1. AlGa$_{2}$CrO$_{6}$ (space group R3), Ni substituting for Cr, site fraction 1/4: hybrid DFT (HSE06) (remark: doubtful: it includes the strain energy of another functional's geometry) substitution energy E$_{sub}$ 4.0 eV
2. purple plague (gold dialuminide) (space group Fm-3m), Mn substituting for Al, site fraction 1/16: PET-OMat-S (machine-learned potential) substitution energy E$_{sub}$ 1.0 eV
3. Cs2MgH4 (space group I4/mmm), neutral O interstitial, 63-atom cell: GW (G0W0@r2SCAN) theoretical largest gap near E$_{F}$ 5.163 eV, theoretical ε(lowest unoccupied) − ε(highest occupied) 5.163 eV
4. In$_{3}$Au$_{4}$Sb$_{3}$Bi$_{2}$ (space group Cm), neutral vacancy on the Au sublattice (next to 3 Bi and 5 Sb), periodic cell with 36 atoms: WC electronic density of states near the Fermi level (within about 0.4 eV) 0.405 states/eV per atom
5. ZnCoZrSc (space group F-43m), Hf substituting for Sc, site fraction 1/8: DFT (r2SCAN) (remark: doubtful: the cells may be in different spin or electronic states, so their differences needn't come from the stated change) ⟨d$_{NN}$⟩ (dopant site, 8-fold coordination) 2.802 Å
6. Sn$_{2}$Cu$_{3}$Pd$_{2}$Co (space group Pmmm): PET-OMat-S (machine-learned potential) atomic volume 15 Å³ per atom
7. Ru$_{7}$Ba$_{2}$O$_{18}$ (space group P-1), Au substituting for Ru (site 4 of 4), site fraction 1/7: r2SCAN+D3(BJ)-ATM (remark: doubtful: the cells may be in different spin or electronic states, so their differences needn't come from the stated change) spin polarization near the Fermi level -22.44 %, total spin moment m$_{s}$ of the cell 5.195 μ_B
8. Zn$_{6}$TaTi$_{2}$(10-10) surface (space group P6/mmm), thickness t = 12.6 Å: optPBE-vdW (remark: doubtful: it includes the strain energy of another functional's geometry) surface energy per unit area 1.5 J/m2
9. TaLaN$_{2}$O(0 1 0) surface (space group Pbcm), thickness t = 11.2 Å: TM E$_{vac}$ − E$_{CBM}$ 3.4 eV
10. Co$_{2}$MoTi$_{3}$ (space group P4/mmm): MACE-MPA-0 (machine-learned potential) Voigt–Reuss–Hill shear modulus 47.49 GPa, Hill-averaged Young's modulus 130.0 GPa, elastic tensor component C$_{11}$ 245.9 GPa, elastic tensor component C$_{12}$ 139.4 GPa, elastic tensor component C$_{13}$ 117.7 GPa, elastic tensor component C$_{33}$ 242.5 GPa
11. MnK$_{2}$Cl$_{4}$Br$_{2}$(1 0 1) surface (space group I4/mmm), thickness t = 11.3 Å: vdW-DF-C09 E$_{vac}$ − E$_{CBM}$ 5.2 eV
12. CsC8 (space group P6/mmm), (10-10) surface, 12.9 Å film: DFT (PBEsol) surface energy per unit area 2.6 J/m2
13. Al$_{2}$Zn$_{2}$Sm (space group I4/mmm): hybrid DFT (HSE06) (remark: not the ground state) magnetic moment per atom 1.2 μB/atom
14. Sc$_{5}$GeTe$_{4}$(1 1 0) surface (space group I4/m), thickness t = 12.9 Å: HSE12s+SOC E$_{vac}$ − E$_{F}$ 3.1 eV
15. Sn3Ge9Si2 (space group P1), neutral Ge vacancy (site 4 of 9), 28-atom cell, from the pure elements: DFT (LDA) (remark: doubtful: it includes the strain energy of another functional's geometry) ΔE$_{f}$ 2.1 eV
16. B2 ScZn (space group Pm-3m), (110) surface, 4.7 Å film: r2SCAN+D3(BJ)-ATM electronic density of states near the Fermi level (within about 0.2 eV) 1.619 states/eV per atom
17. AuMn$_{4}$C$_{2}$As (space group P-6m2), Re substituting for Mn (site 1 of 2), site fraction 1/16: DFT (PBEsol) electronic density of states near the Fermi level (within about 0.4 eV) 0.589 states/eV per atom, spin polarization near the Fermi level -21.65 %, total spin moment m$_{s}$ of the cell 30.58 μ_B, highest spin moment of any atom 2.164 μ_B
18. Zn$_{2}$HgMgSe$_{4}$ (space group Cm): r2SCAN+D4 atomic volume 25 Å³ per atom
19. MgRb$_{2}$HF$_{3}$(1 0 0) surface (space group Immm), thickness t = 8.1 Å: hybrid DFT (HSE06) E$_{vac}$ − E$_{CBM}$ 0.6 eV
20. MoMnFeAl (space group P4mm), V substituting for Mn, 1 in 8: DFT (r2SCAN) substitution energy E$_{sub}$ 0.1 eV
21. GaAuZr(11-20) surface (space group P6$_{3}$mc), thickness t = 6.5 Å: DFT (PBEsol) theoretical band gap 0.0 eV
22. Sn$_{2}$CaTe$_{3}$(1 0 0) surface (space group Immm), thickness t = 11.2 Å: HSE03 ionization energy 4.2 eV
23. thortveitite-type scandium digermanate, Cr substituting for Ge, site fraction 1/6: DFT (r2SCAN) theoretical largest gap near E$_{F}$ 1.924 eV, theoretical ε(lowest unoccupied) − ε(highest occupied) 1.924 eV
24. Cu$_{3}$Ni$_{3}$Co(11-20) surface (space group R3m), thickness t = 6.2 Å: SevenNet-0 (machine-learned potential) surface energy per unit area 1.7 J/m2
25. La2Pd3PtAgGa3 (space group Cm): DFT (PBEsol) atomic volume 19 Å³ per atom
26. CoRu$_{3}$Ca$_{2}$B$_{4}$ (space group P-4m2), Cu substituting for Ru (site 3 of 3), site fraction 1/12: PET-OMAD-S (machine-learned potential) substitution energy E$_{sub}$ 0.4 eV
27. Cu$_{2}$Pt(11-20) surface (space group P-3m1), thickness t = 5.3 Å: hybrid DFT (HSE06) (remark: doubtful: it includes the strain energy of another functional's geometry) surface energy per unit area 1.8 J/m2
28. Ti$_{5}$GeSb$_{2}$(1 0 1) surface (space group I4/mcm), thickness t = 6.9 Å: DFT (r2SCAN) theoretical band gap 0.0 eV
29. tetragonal bismuth(III) oxychloride (space group P4/nmm): PBE0@PBE theoretical E$_{g}$^dir 4.821 eV [lab value: smallest direct gap = 3.5 eV (298 K, optical absorption)]
30. Zn$_{7}$V (space group Fm-3m), neutral vacancy on the Zn sublattice (next to 2 V and 10 Zn), periodic cell with 32 atoms: PBEsol+DMFT largest paramagnetic-state d-shell local moment at long times 1.790 μ_B, largest instantaneous d-shell magnetic moment 2.634 μ_B
31. Rh$_{3}$MgCa$_{2}$(10-10) surface (space group P6$_{3}$/mmc), thickness t = 4.7 Å: DFT (r2SCAN) surface energy per unit area 1.2 J/m2
32. NbCaB$_{4}$(11-20) surface (space group P6/mmm), thickness t = 7.7 Å: SevenNet-l3i5 (machine-learned potential) surface energy per unit area 1.8 J/m2